TiW2O6 (Pbcn), (310) surface / r2SCAN / surface energy γ: 1.3 J/m2
SrAl₂O₄ (C2), (110) face / r2SCAN / surface energy γ: 1.4 J/m2
DyICl2 (C2/m), (001) surface / r2SCAN+rVV10 / surface energy γ: 0.1 J/m2
Sc₃Cu₅ (P4/mmm), (110) face / r2SCAN / surface energy γ: 1.4 J/m2
Al₂(TeO₃)₃ (P6₃/m), (101̄1) face / r2SCAN+rVV10 / surface energy γ: 0.5 J/m2
TiRhSi (Pnma), (013) face / r2SCAN / surface energy γ: 2.3 J/m2
Ag₂CdGeSe₄ (I4̄), (110) face / r2SCAN+rVV10 (remark: perhaps lowered by a distortion) / surface energy γ: 0.5 J/m2
Sc2Rh3Al9 (C2/c), (023) surface / r2SCAN / surface energy γ: 1.9 J/m2
In₄SbAs₃ (Cmcm), (111) face / r2SCAN+rVV10 / surface energy γ: 0.6 J/m2
ZrNi4In (F-43m), (210) surface / r2SCAN / surface energy γ: 2.0 J/m2
Ti₂Fe₂Os₂AlSb (P4̄m2), (201) face, spin-paired calculation / r2SCAN (remark: may be polar) / surface energy γ: 2.8 J/m2
HgAl₂S₄ (Fd3̄m), (110) face / r2SCAN / surface energy γ: 0.6 J/m2
HfTi₃O₈ (P1̄), (011̄) face / r2SCAN+rVV10 / surface energy γ: 1.1 J/m2
Zr16Al4C13S7 (P3m1), (0001) surface / r2SCAN / surface energy γ: 0.1 J/m2
SrMgCdP₂ (P2₁/m), (111̄) face / r2SCAN / surface energy γ: 0.6 J/m2
Lu₂AcS₄ (Cmcm), (001) face / r2SCAN / surface energy γ: 0.8 J/m2